SrGa₂O₄ (P2₁/c), silicon-for-gallium substitution, site 4e at 0.22 0.56 0.37 | DD-RSH-CAM (remark: further charges may be stable) | charge-state transition level (+1/0) referenced to the VBM 6.88 eV | charge-state transition level (+1/0) under the CBM 0.05 eV